According to r2SCAN (our DFT code, unrelaxed, k points: 2), B_Si at the a-Ti0.50Si0.50/Si contact (sample 16, plane 2, site 2, neighbours: 1 Ti, 3 Si) has a segregation energy from the bulk of -0.42 eV and a shift of the electron barrier of 0.186 eV.
According to r2SCAN (our DFT code, unrelaxed, k points: 4), As for Si in plane 3 (site 4, with 4 Si as neighbours) at a contact of amorphous Ti0.50Si0.50 on Si, sample 26 has a segregation energy from the bulk of -0.23 eV and a shift of the electron barrier of -0.230 eV.
According to HSE06 with spin–orbit coupling, P_Ge at the a-Ti0.50Ge0.50/Ge contact (plane 3, site 1, 4 Ge neighbours, sample 1) has a segregation energy from the bulk of -0.49 eV and a shift of the electron barrier of -0.470 eV.
According to r2SCAN (VASP, relaxed, k points: 3, spin orbit: False), Sb_Ge at the a-Ti0.50(Si,Ge)0.50/Si0.5Ge0.5 contact (plane 4, site 6, 2 Ge + 2 Si neighbours, wide sample 6) has a segregation energy from the bulk of -0.72 eV, a shift of the electron barrier of -0.428 eV and a volume added by the dopant of 8.74 Å³.
According to HSE06 (VASP, unrelaxed, k points: 2), P_Si in the film at the a-Ti0.50Si0.50/Si interface (sample 8, site 13, neighbors: 6 Ti, 1 Si) has a segregation energy from the bulk of -1.35 eV and a shift of the electron barrier of -0.02 eV.
According to HSE06 with spin–orbit coupling, Ga substituting for Si in the film (site 1, 2 Ti and 2 Si neighbors) of the amorphous Ti0.50Si0.50/Si contact (wide sample 9) has a segregation energy from the bulk of -1.36 eV and a shift of the electron barrier of 0.042 eV.
At the r2SCAN (VASP, unrelaxed, k points: 4) level, As for Ge in the film (site 3, with 1 Ti and 3 Ge as neighbours) at a contact of amorphous Ti0.50(Si,Ge)0.50 on Si0.5Ge0.5, sample 11 shows a segregation energy from the bulk of -1.11 eV and a shift of the electron barrier of -0.120 eV.
According to HSE06 with spin–orbit coupling, As_Si at the a-Ni0.50Si0.50/Si contact (plane 2, site 1, 4 Si neighbours, sample 3) has a segregation energy from the bulk of -1.06 eV and a shift of the electron barrier of -0.668 eV.
At the HSE06 (our DFT code, unrelaxed) level, Se substituting for Si in the film (site 1, 2 Ti and 2 Si neighbors) of the amorphous Ti0.50Si0.50/Si contact (wide sample 9) shows a segregation energy from the bulk of -2.08 eV and a shift of the electron barrier of -0.107 eV.
According to HSE06 with spin–orbit coupling, C_Si in the film at the a-Ti0.62Si0.38/Si interface (sample 1, site 7, neighbors: 7 Ti, 2 Si) has a segregation energy from the bulk of 0.17 eV and a shift of the electron barrier of -0.125 eV.
At the r2SCAN (VASP, relaxed, k points: 4) level, the B dopant occupying Si site 1 in layer 1 of an amorphous Ti0.50(Si,Ge)0.50 contact to Si0.5Ge0.5 (2 Ge and 2 Si nearest neighbors, sample 13) shows a segregation energy from the bulk of -0.48 eV, a shift of the electron barrier of 0.09 eV and a volume added by the dopant of -10.5 Å³.
According to HSE06 (VASP, unrelaxed, k points: 2, spin orbit: False), Sb_Si in the film at the a-Ti0.50Si0.50/Si interface (sample 10, site 1, neighbors: 1 Ti, 3 Si) has a segregation energy from the bulk of -0.86 eV and a shift of the electron barrier of -0.280 eV.
At the HSE06 with spin–orbit coupling level, the P dopant occupying Si site 1 in layer 2 of an amorphous Ti0.62(Si,Ge)0.38 contact to Si0.5Ge0.5 (2 Ge and 2 Si nearest neighbors, sample 1) shows a segregation energy from the bulk of -0.7 eV and a shift of the electron barrier of -0.281 eV.
According to HSE06 (VASP, unrelaxed, k points: 2), Al_Si at the a-Ti0.50Si0.50/Si contact (plane 3, site 1, 4 Si neighbours, sample 11) has a segregation energy from the bulk of -0.85 eV and a shift of the electron barrier of 0.374 eV.
At the r2SCAN (VASP, relaxed, k points: 4, spin orbit: False) level, B for Si in plane 2 (site 4, with 4 Si as neighbours) at a contact of amorphous Pt0.50Si0.50 on Si, sample 2 shows a segregation energy from the bulk of -0.14 eV, a shift of the electron barrier of 0.189 eV and a volume added by the dopant of -11.4 Å³.
At the r2SCAN (our DFT code, on VASP's structure) level, B_Si at the a-Hf0.50Si0.50/Si contact (plane 3, site 2, 4 Si neighbours, sample 1) shows a segregation energy from the bulk of -0.52 eV and a shift of the electron barrier of 0.583 eV.